Calculated properties

formula  space group  system  functional  remark  result
As DB (neighbors: 2 Ga, 1 In) with Cl added, close to the interface between Al2O3 and In0.5Ga0.5As(110)  -  1.0 Å deep in In0.5Ga0.5As from interface 2, the bottom (110) face of In0.5Ga0.5As in contact with Al2O3  HSE  one site in one model; the site was built around H, so may be tight; a lower structure may be missing; the passivant also bonds to other atoms; a nearby site is lower; a lower state of another sort isn't counted; not checked against measurements  passivation reaction energy relative to Cl2 molecules, with the Fermi level at In0.5Ga0.5As midgap (negative if exothermic) 0.29 eV; passivation energy using HCl, liberating 1/2 H2, negative when exothermic, with E_F at gap centre of In0.5Ga0.5As 1.27 eV
amorphous Si3N4 with 4.3 NH2 and 4.3 NH per nm²  -  band of the antisymmetric N-H stretch of weakly hydrogen-bonded NH2 bonded to Si (one mode per cell) at the reacting site after the step N-H* + Hf(NMe2)4 → N-Hf(NMe2)3* + HNMe2, 1.2 nm² cell  r2SCAN+rVV10  such values missed their lab check in r2SCAN+rVV10; one small patch, and a learned potential made the glass; the product may have lower forms  band position (harmonic approximation) 3554 cm^-1; harmonic frequency ω of the deuterated analog (D for H) 2618 cm^-1
CH3OH(a) → CH3O(a) + H(a) on the Rh(111) surface with a preadsorbed oxygen density of 11.9 atoms/nm²  -  surface cell area 1.01 nm²  optB88-vdW//rev-vdW-DF2  not checked against measurements  surface reaction energy ΔE, each adsorbate in its own cell 1.22 eV
amorphous In-Ga-O with In:Ga = 1:1  -  O atom (neighbours Ga at 1.94 Å (which has 5 O), Ga at 2.09 Å (6 O), In at 2.22 Å (5 O), In at 2.24 Å (6 O)), no defects, quench #5, broadening = 1 eV, energy calibrated to expt. ZnO peak  r2SCAN with a full core hole  not checked against measurements; a learned potential made the glass  O K-edge XANES peak height (absolute cross section, peak 1 of 2) 1.12 Mb; O K-edge XAS peak cross-section (peak 2 of 2) 0.35 Mb
NbAl3  I4/mmm  dissolved Mo, rich limits set by the pure elements or spontaneous vacancies, ignoring other compounds  r²SCAN  this method missed its lab check; this route is in doubt  equilibrium E_a for Al-vacancy-assisted diffusion from the ground-state site, Nb-rich 3.56 eV; equilibrium E_a for Al-vacancy-assisted diffusion from the ground-state site, Al-rich 6.77 eV
wurtzite GaN  P63mc  B on Ga's site next to Mg on Ga's site, charge 0, spin 1/2, about C1 symmetry, nucleus: Ga with 4 N at 1.93 to 1.96 Å, 3.5 Å from the atom with the most spin  PBEsol on HSE06 geometries  the isotropic part lacks core polarization  gallium-69 contact hyperfine constant -16.0 MHz; dipolar hyperfine coupling T(⁶⁹Ga) (A∥ = A_iso + 2T) 0.57 MHz
reaction ScCp2Cl* → ScCpCl* + (Cp)* on Al/Sc-terminated Al3Sc(111) precovered with 5.4 C2H5 per nm²  -  surface cell area 2.03 nm²  r2SCAN+rVV10//rev-vdW-DF2  the same calculation in rev-vdW-DF2 missed its lab check on clean surfaces' barriers; the layer rearranges into a higher form than its reference, and a lower one may exist; DFT didn't follow the whole path  intrinsic activation energy of the surface step, from the adsorbed reactant 2.97 eV; TS energy vs. gas-phase reactant 2.20 eV
Si2Zr  Cmcm, no. 63  C49 (axes c < a < b), relaxed uniaxial tension in the [100] direction  RPBE  past the first instability in r2SCAN  tensile stress (true) at 23.8% extension 21.8 GPa; tensile stress (true) at 25% extension 21.0 GPa
Si_ads on the Si/W-terminated (110) surface of WSi2 (C11b)  -  unreconstructed surface  GGA-PBEsol  the same calculation in r2SCAN missed its lab check on pure metals' adatoms; this ideal face wouldn't be stable in equilibrium  E_m∥, migration barrier in the [-110] direction 0.59 eV; E_m (⊥ [-110]) 0.59 eV
unmodified RuAl (110) surface  -  ordered monolayer of the carboxylic acid C13H10O2 (R-COOH → RCOO* + ½ H2, R = biphenyl-4-yl), coverage 3.19 molecules nm⁻², 2 per surface cell  BEEF-vdW on rev-vdW-DF2 geometries  not checked against measurements; r2SCAN+rVV10's magnetism here may be an artefact  ΔE_rxn per molecule (vs uncoated surface + gas, negative if favourable) -1.33 eV; φ (uncoated substrate) 4.91 eV
amorphous 5:1:3 indium-gallium-zinc oxide  -  O atom (bonded to 1 In and 3 Zn at 2.01 to 2.10 Å), defect-free, melt-quenched sample 6  r²SCAN  such values missed their lab check; a learned potential made the glass  ¹⁷O quadrupole coupling constant (C_Q) 3.79 MHz; quadrupolar asymmetry 0.65
hydroxylated α-Al2O3(0001) termination with 15.3 μ-OH/nm²  -  C atom (bonded to H and 2 C; one of 7 alike) of intact adsorbed MgCp2, surface concentration Γ = 0.73 nm⁻²  r2SCAN on r2SCAN+rVV10 geometries  partly dissociated, with a bond stretched by over 18%  Bader atomic charge q(C) in the electronic ground state -0.14 e; final-state Bader charge of C, including the core-hole charge -1.25 e; adsorbate Bader electron gain in the core-hole state (overstates charge transfer) 0.11; initial-state ΔBE(C 1s) range across like atoms (max − min) 0.66 eV
Hf  P63/mmc, no. 194  B–vacancy complex, exposed to B2H6 and H2 at 1 bar each, equilibrium vacancy population, compound formation suppressed  PBEsol on rescaled r2SCAN geometries  not checked against measurements; a site further from the vacancy may bind it more  log10 of the boron solubility (atoms per host atom) at 100 °C -19.4; log10 of the boron solubility (atoms per host atom) at 400 °C -8.1; log10 of the boron solubility (atoms per host atom) at 800 °C -2.8
NTi  Fm-3m, no. 225  C_i migration, ground state C on a N site with the N atom pushed out, 1 bar each of CH4 and H2, dilute limit, no compound formation  RPBE + harmonic transition-state theory on rescaled r2SCAN geometries and vibrations  not checked against measurements; a lower path may have been missed  log10 permeability in atoms/(m·s) at 100 °C -81.2; log10 permeability in atoms/(m·s) at 400 °C -32.6; log10 permeability in atoms/(m·s) at 800 °C -9.8
ligand-exchange pathway from TaF5 + In(CH3)3 to Ta(CH3)F4 + In(CH3)2F in the gas phase  -  -  PBE0-D3(BJ)//ωB97X-D3(BJ)  not checked against measurements  enthalpy of the singlet transition state for step 2 of 2 relative to the separated reactants at 298 K -47.9 kJ mol⁻¹
4H-CSi  P63mc, no. 186  carbon vacancy next to titanium replacing silicon (VC–TiSi), 4H polytype, charge +2, on the C site with 4 Si at 1.88 to 1.90 Å and the Si site with 4 C at 1.88 to 1.89 Å, atom: C with 3 Si at 1.88 Å and 1 Ti at 2.00 Å, 2.0 Å from the defect  r2SCAN ΔSCF  such values missed their lab check  C 1s XPS chemical shift vs. the equivalent site in the defect-free crystal 0.43 eV; C 1s core-level binding energy shift relative to the average over C sites in the perfect crystal 0.41 eV; initial-state term of ΔE_B(C 1s) (defective minus perfect crystal, same site) 0.69 eV; final-state relaxation contribution to the C 1s BE shift from the perfect-lattice value at the same site -0.26 eV